Calculated properties

At the r²SCAN+U level, NiInW₂O₈ (space group P1) shows a volume of 11.4 Å³ per atom.